Calculated properties

Crystal & Space group & Case & Functional & Result \\
\hline
NiSnGe & F-43m & - & r²SCAN & Bader partial charge averaged over Ni sites -0.42 e; Bader partial charge averaged over Sn sites 0.51 e; Bader partial charge averaged over Ge sites -0.09 e \\
Br₆KNbRb & P3̄1c, No. 163 & - & r2SCAN+rVV10 & m* of holes parallel to the (001) plane 7.5 m_e; hole mass parallel to the c-axis 5.0 m_e \\
B₂La₂MgRh₅ & P4/mbm, No. 127 & - & r²SCAN & Mg quadrupolar coupling constant CQ (absolute value) 1.86 MHz; highest nuclear quadrupole resonance frequency of magnesium 0.557 MHz; Vzz at the B nucleus 0.42 ×10²¹ V/m²; B quadrupolar asymmetry parameter ηQ 0.56; B quadrupolar coupling constant CQ (absolute value) 0.408 MHz; highest nuclear quadrupole resonance frequency of boron 0.214 MHz \\
NiSiY₂ & Amm2, No. 38 & - & r²SCAN & plasma frequency 2.35 eV; rms Fermi velocity ⟨v_F²⟩^(1/2) 2.49 ×10⁵ m/s; resistivity–mean free path product (ρλ) 24.8 ×10⁻¹⁶ Ω m²; ħω_p,min 1.30 eV; largest principal plasma frequency 2.78 eV; product of bulk resistivity and mean free path (ρ0λ) along the optimal axis 19.1 ×10⁻¹⁶ Ω m² \\
In₃La₃Ni₂ & P6̄2m, No. 189 & - & r²SCAN & Ni quadrupolar coupling constant CQ (absolute value) 26.1 MHz; highest nuclear quadrupole resonance frequency of nickel 13.0 MHz; Vzz at the In nucleus -10.3 ×10²¹ V/m²; In quadrupolar asymmetry parameter ηQ 0.46; In quadrupolar coupling constant CQ (absolute value) 191 MHz; highest nuclear quadrupole resonance frequency of indium 31.3 MHz \\
AgAs₂Ba₂Cu & P6̄m2, No. 187 & - & r2SCAN+rVV10 & Ba 5p PDOS per atom integrated over occupied states 6.0; barium 5p band centre (filled states only, valence band top at zero) -13.91 eV; Cu 3d PDOS per atom integrated over occupied states 9.8; copper 3d band centre (filled states only, valence band top at zero) -3.04 eV; Ag 4d PDOS per atom integrated over occupied states 9.8; silver 4d band centre (filled states only, valence band top at zero) -5.37 eV \\
Ir₃MnSi₄Zr₂ & P4̄m2, No. 115 & iridium-193 Mössbauer spectra & r²SCAN & average isomer shift relative to Ir metal 0.95 mm/s \\
AlMg₃₀O₃₂V & P4/mmm, No. 123 & - & r2SCAN+U & V quadrupolar coupling constant CQ (absolute value) 1.07 MHz; highest nuclear quadrupole resonance frequency of vanadium 0.228 MHz \\
Co₅O₈Rh & R3̄m, No. 166 & - & r2SCAN+U & largest local spin moment inside an integration sphere 2.46 μB \\
FeCoRh4Ga2 & P4/mmm & - & r²SCAN & ε1 at 633 nm 6.0; absorptive part ε2 of the complex permittivity for 633 nm light 24 \\
La2MoCrC3 & Cm & - & r²SCAN & average Bader volume of La 21.1 Å^3; average Bader volume of Mo 16.0 Å^3; average Bader volume of Cr 11.1 Å^3; average Bader volume of C 14.0 Å^3 \\
Mg₂ScZn₆ & P6/mmm, No. 191 & - & r²SCAN & Mg quadrupolar coupling constant CQ (absolute value) 1.41 MHz; highest nuclear quadrupole resonance frequency of magnesium 0.424 MHz; Vzz at the Zn nucleus 6.04 ×10²¹ V/m²; Zn quadrupolar asymmetry parameter ηQ 0.91; Zn quadrupolar coupling constant CQ (absolute value) 17.8 MHz; highest nuclear quadrupole resonance frequency of zinc 4.78 MHz \\
Ag₂Ca₃Si₄ & C2/m, No. 12 & - & r²SCAN & imaginary part of the interband dielectric function at 0.5 eV 12; imaginary part of the interband dielectric function at 0.75 eV 11; imaginary part of the interband dielectric function at 1 eV 15; imaginary part of the interband dielectric function at 1.25 eV 12; imaginary part of the interband dielectric function at 1.5 eV 10; imaginary part of the interband dielectric function at 2 eV 13 \\
CY & C2/m, No. 12 & - & r2SCAN+rVV10 & Y 4d partial density of states at the Fermi level per eV per Y atom 0.70; C 2p partial density of states at the Fermi level per eV per C atom 0.13 \\
Ni₉ScZn₂ & P4/mmm, No. 123 & - & r²SCAN & ε1 at 633 nm -14; absorptive part ε2 of the complex permittivity for 633 nm light 23 \\
Cu3Mg(OH)6Cl2 & P-3m1 & - & r2SCAN+U+rVV10 & saturation magnetization 0.18 T \\
La8CoNiIr2 & Cmmm & - & r²SCAN & reflectance trough wavelength 450 nm; dip reflectivity R_dip 41 % \\
ZnGeO3 & Pnma & - & r²SCAN & Pugh's ratio B/G 1.98; P-wave velocity VP 7.64 km/s; shear wave velocity 4.20 km/s; Debye sound velocity vD 4.68 km/s; TD 663 K; glass limit of κ_lat 2.0 W/m-K \\
AlGePo & R-3m & - & r2SCAN+rVV10 & formation energy per atom -0.17 eV/atom \\
AgPd3O6 & Cmmm & - & r²SCAN & silver site moment 0.31 μB \\
Y2Cu4ZnGe3 & P-4m2 & - & r²SCAN & G-modulus 56.1 GPa; modulus of elasticity in tension 144 GPa; Poisson's ratio 0.28; crystallographic density Dx 7.18 g/cm^3; bulk modulus under hydrostatic loading 111 GPa; elastic anisotropy index Aᵁ 0.25 \\
BrCdO₄Re & C2/m, No. 12 & - & r²SCAN & cell volume per atom 21.5 Å^3/atom \\
CeRuPO & P4/nmm & - & r²SCAN & ε1 at 633 nm 2.9; absorptive part ε2 of the complex permittivity for 633 nm light 12 \\
BrCrTe & P3m1, No. 156 & - & r2SCAN+rVV10 & Vzz at the Cr nucleus 0.29 ×10²¹ V/m²; Cr quadrupolar asymmetry parameter ηQ 0.00; Cr quadrupolar coupling constant CQ (absolute value) 1.06 MHz; highest nuclear quadrupole resonance frequency of chromium 0.532 MHz; Vzz at the Te nucleus -16.2 ×10²¹ V/m²; Te quadrupolar asymmetry parameter ηQ 0.00 \\